Simulation summary

Ga$_3$AlN$_2$P$_2$ (Cmm2), +3.6% biaxial strain in the (001) plane, other dimensions held; MACE-MPA-0 (machine-learned potential) (remark: without LO-TO splitting); maximum zone-center phonon frequency (no LO-TO splitting): 418 cm⁻¹